First-principles data

## Zn3Ga4Ge3N10 (space group P21)
HSE06 results
calculated lowest direct bandgap: 3.04 eV
calculated band-gap energy (incl. SOC): 3.04 eV
ρ_calc: 6.09 g/cc
E_hull (compound itself excluded from the hull): 11 meV per atom